DFT results

Crystal; Space group; System; Method; Ionization potential [eV]
Cs2NaInCl6; Fm-3m; (110) surface, 11.1 Å film; GGA-PBEsol; 6.8
BiSbTe3; -; 2D sheet; revPBE+D3(BJ); 5.0